First-principles data

1. Ga2SSe (No. 160): LDA atomic volume 22.1 Å3/atom
2. Al4GaInP2Sb4 (No. 8): GGA-PBEsol atomic volume 26.7 Å3/atom
3. Hf3Lu4O12 (No. 2): HSE06 atomic volume 12.7 Å3/atom
4. LaCoIrGe2 (I-4m2): r²SCAN atomic volume 18.0 Å3/atom
5. NbO5Ta (No. 129): TM atomic volume 14.2 Å3/atom
6. Fe5Ir (No. 123): r²SCAN atomic volume 12.4 Å3/atom
7. CaGaLiN2 (No. 14): HSE06 atomic volume 11.7 Å3/atom
8. Ca2InMgO (No. 123): r²SCAN atomic volume 20.8 Å3/atom
9. CeGa3Ir (No. 42): PET-OMat-S (machine-learned potential) atomic volume 19.5 Å3/atom
10. BiSbSrZn (No. 139): r²SCAN atomic volume 29.1 Å3/atom
11. GeSi2Sn (No. 10): MS-B86bl atomic volume 24.4 Å3/atom
12. K2TaNbO6 (I4mm): r²SCAN atomic volume 12.9 Å3/atom
13. Ge2Si3 (C2/c): r²SCAN atomic volume 21.1 Å3/atom
14. Sn2PbGe2STe4 (P1): r²SCAN atomic volume 31.0 Å3/atom
15. Ag3MnPt5 (No. 44): PET-OMat-S (machine-learned potential) atomic volume 16.0 Å3/atom
16. GaIn3Sb4 (No. 38): PET-MAD-S 1.6 (machine-learned potential) atomic volume 35.3 Å3/atom
17. Ag2GeHgTe4 (No. 82): r²SCAN atomic volume 32.3 Å3/atom
18. BMo4Si (No. 124): r²SCAN atomic volume 13.3 Å3/atom
19. As5P (Aem2): LDA atomic volume 20.3 Å3/atom
20. As2Pd5Sn (No. 71): GGA-PBEsol atomic volume 16.6 Å3/atom
21. CoCuSe4Ti (No. 74): GGA-PBEsol atomic volume 18.6 Å3/atom
22. Al4Co8NbTa3 (No. 221): GGA-PBEsol atomic volume 12.8 Å3/atom
23. Sc5AlN6 (Cmmm): PET-OMAD-S (machine-learned potential) atomic volume 10.7 Å3/atom
24. Nb2ScTa6 (No. 71): PET-OMAD-S (machine-learned potential) atomic volume 18.0 Å3/atom